Computed values

crystal, system, functional, remark, intrinsic coercive field from the path's steepest slope (forward) [MV/cm], intrinsic coercive field from the path's steepest slope (backward) [MV/cm]
Ba-doped polar orthorhombic ZrO2 (Pca2₁) with Ba on 3.12% of cation sites and charge-compensating vacancies on 1.56% of O sites, "(111) epitaxial film, biaxial strain of +1%, alloy modelled by one Zr31BaO63 SQS, spatially uniform switching by oxygen transit through the metal planes, via Pbcm", r2SCAN, the same calculation in r2SCAN+rVV10 missed its lab check; real films switch at far lower fields, 16.0, 14.6
"Al,Ce-codoped polar orthorhombic (Pca2_1) Hf0.5Zr0.5O2 with Al on 6.25% and Ce on 3.12% of the cation sites and compensating vacancies on 1.56% of the O sites", "0 GPa, one Zr15Hf14Al2CeO63 quasirandom supercell, spatially uniform +P to −P switching, tetragonal pathway", r2SCAN, the same calculation in r2SCAN+rVV10 missed its lab check; the tetragonal structure is distorted; real films switch at far lower fields, 10.3, 9.2
Pca2₁ Hf0.5Zr0.5O2 with Al on 12.5% and Nb on 12.5% of the cation sites, "zero stress, single Hf12Zr12Al4Nb4O64 SQS cell, homogeneous polarization switching with polar and spacer layers interchanged", r²SCAN+rVV10, this method missed its lab check; real films switch at far lower fields, 5.2, 5.1
polar Pca2₁ phase of ZrO2 with 6.25 cat.% Ge, "(001) epitaxial film, biaxial strain of 0%, alloy modelled by one Zr30Ge2O64 SQS, spatially uniform switching by oxygen transit through the metal planes, via Pbcm", LDA, the same calculation in r2SCAN+rVV10 missed its lab check; real films switch at far lower fields, 16.8, 16.8
Y-doped polar orthorhombic Hf0.5Zr0.5O2 (Pca2₁) with Y on 6.25% of cation sites and charge-compensating vacancies on 1.56% of O sites, "+2% biaxially strained (111) film, disorder represented by a single Hf15Zr15Y2O63 SQS, concerted polarization flip, polar and spacer layers exchanging roles", r2SCAN, the same calculation in r2SCAN+rVV10 missed its lab check; real films switch at far lower fields, 7.2, 6.0
Gd-doped polar orthorhombic Hf0.5Zr0.5O2 (Pca2₁) with Gd on 6.25% of cation sites and charge-compensating vacancies on 1.56% of O sites, "(001) epitaxial film, biaxial strain of -3%, alloy modelled by one Hf15Zr15Gd2O63 SQS, spatially uniform switching by oxygen transit through the metal planes, via Pbcm", r²SCAN+rVV10, this method missed its lab check; real films switch at far lower fields, 17.9, 15.7
"cation–anion codoped Pca2₁ HfO2 (Sc on 6.25% of cation sites, F on 3.12% of anion sites)", "0 GPa, one Hf30Sc2O62F2 quasirandom supercell, spatially uniform +P to −P switching, tetragonal pathway", PBEsol, the same calculation in r2SCAN+rVV10 missed its lab check; real films switch at far lower fields, 19.0, 17.0
polar orthorhombic (Pca21) ZrO2 with Gd on 3.12% of the cation sites and F on 1.56% of the anion sites, "stress-free, one quasi-random Zr31GdO63F cell, uniform polarization reversal with the polar and spacer layers swapping roles", r2SCAN, the same calculation in r2SCAN+rVV10 missed its lab check; real films switch at far lower fields, 10.1, 8.0
wurtzite Al0.75Sc0.25N with B on 2.08% of the cation sites, "stress-free, one quasi-random Al35Sc12BN48 cell, uniform polarization reversal through the layered hexagonal structure", r2SCAN, the same calculation in r2SCAN+rVV10 missed its lab check; real films switch at far lower fields, 18.6, 18.2
Zn-Si co-doped wurtzite AlN with 8.33% Zn and 8.33% Si on the cation sites, "+1% biaxially strained (0001) film, disorder represented by a single Al40Zn4Si4N48 SQS, concerted polarization flip through the flat-layered hexagonal structure", r2SCAN, the same calculation in r2SCAN+rVV10 missed its lab check; real films switch at far lower fields, 35.7, 36.2
polar Pca2₁ phase of ZrO2 with 6.25 cat.% Ce, "zero external stress, single Zr30Ce2O64 SQS cell, concerted ferroelectric switching by O migration across the cation layers via Pbcm", r²SCAN+rVV10, this method missed its lab check; real films switch at far lower fields, 13.1, 13.1
"cation–anion codoped Pca2₁ HfO2 (Y on 12.5% of cation sites, F on 6.25% of anion sites)", "0 GPa, one Hf28Y4O60F4 quasirandom supercell, spatially uniform +P to −P switching, tetragonal pathway", PBEsol, the same calculation in r2SCAN+rVV10 missed its lab check; real films switch at far lower fields, 17.2, 14.4
Ca-Si co-doped wurtzite AlN with 8.33% Ca and 8.33% Si on the cation sites, "+2% biaxially strained (0001) film, disorder represented by a single Al40Ca4Si4N48 SQS, concerted polarization flip through the flat-layered hexagonal structure", r²SCAN+rVV10, this method missed its lab check; real films switch at far lower fields, 32.4, 32.8
Sc-doped polar orthorhombic ZrO2 (Pca2₁) with Sc on 6.25% of cation sites and charge-compensating vacancies on 1.56% of O sites, "(111)-oriented film at +2% epitaxial strain, biaxial, one Zr30Sc2O63 special quasirandom structure, uniform switching through the t-phase", PBEsol, the same calculation in r2SCAN+rVV10 missed its lab check; real films switch at far lower fields, 5.6, 6.0
Sr-Sn co-doped wurtzite AlN with 4.17% Sr and 4.17% Sn on the cation sites, "stress-free, one Al44Sr2Sn2N48 SQS, homogeneous ferroelectric reversal along the path through the layered-hexagonal nonpolar reference", r²SCAN+rVV10, this method missed its lab check; real films switch at far lower fields, 32.1, 32.7
Pca2₁ HfO2 with In on 6.25% and Ta on 6.25% of the cation sites, "zero external stress, single Hf28In2Ta2O64 SQS cell, concerted ferroelectric switching by O migration across the cation layers via Pbcm", PBEsol, the same calculation in r2SCAN+rVV10 missed its lab check; real films switch at far lower fields, 17.8, 17.6
wurtzite-structure AlN with an overall cation-site La fraction of 16.7% and the dopants filling adjacent cation layers along c in turn, "homogeneous ferroelectric switching via the layered hexagonal (h-BN-like) state, Al40La8N48 supercell, zero external stress", LDA, the same calculation in r2SCAN+rVV10 missed its lab check; real films switch at far lower fields, 32.3, 32.2
Mg-doped polar orthorhombic ZrO2 (Pca2₁) with Mg on 3.12% of cation sites and charge-compensating vacancies on 1.56% of O sites, "(111) epitaxial film, biaxial strain of 0%, alloy modelled by one Zr31MgO63 SQS, spatially uniform switching by oxygen transit through the metal planes, via Pbcm", r²SCAN+rVV10, this method missed its lab check; real films switch at far lower fields, 14.1, 13.6
polar Pca2₁ phase of Hf0.5Zr0.5O2 with 6.25 cat.% Ti, "0% biaxially strained (001) film, disorder represented by a single Hf15Zr15Ti2O64 SQS, concerted polarization flip, polar and spacer layers exchanging roles", r²SCAN+rVV10, this method missed its lab check; real films switch at far lower fields, 13.5, 13.1
"polar orthorhombic (Pca21) HfO2 with Sc on 6.25% of the cation sites, compensating vacancies on 1.56% of the O sites and uncompensated vacancies on 3.12% of the O sites", "stress-free, one quasi-random Hf30Sc2O61 cell, uniform polarization reversal with oxygen crossing the cation planes, through Pbcm", LDA, the same calculation in r2SCAN+rVV10 missed its lab check; real films switch at far lower fields, 17.4, 16.8
wurtzite-type Al0.67Sc0.33N with boron substituted on 8.33% of the cation sites, "-3% biaxially strained (0001) film, disorder represented by a single Al28Sc16B4N48 SQS, concerted polarization flip through the flat-layered hexagonal structure", r²SCAN+rVV10, this method missed its lab check; real films switch at far lower fields, 31.4, 29.9
Pca2₁ ZrO2 with Lu on 6.25% and Nb on 6.25% of the cation sites, "0 GPa, one Zr28Lu2Nb2O64 quasirandom supercell, spatially uniform +P to −P switching, tetragonal pathway", r²SCAN+rVV10, this method missed its lab check; real films switch at far lower fields, 9.7, 9.7
Pca2₁ Hf0.5Zr0.5O2 with Sc on 12.5% and Ta on 12.5% of the cation sites, "zero stress, single Hf12Zr12Sc4Ta4O64 SQS cell, homogeneous polarization switching with polar and spacer layers interchanged", r2SCAN, the same calculation in r2SCAN+rVV10 missed its lab check; another path to the same state is lower; real films switch at far lower fields, 17.2, 13.2
wurtzite GaN with B on 8.33% of the cation sites, "stress-free, one quasi-random Ga44B4N48 cell, uniform polarization reversal through the layered hexagonal structure", LDA, the same calculation in r2SCAN+rVV10 missed its lab check; real films switch at far lower fields, 38.7, 39.0